DFT results

[DFT (r2SCAN)] Cs3NiS3 (C2/m, No. 12): max. atomic moment = 1.47 μB, magnetisation μ_0M = 0.00 T, energy by which FM order is favored over the best competing order = -71.6 meV per magnetic atom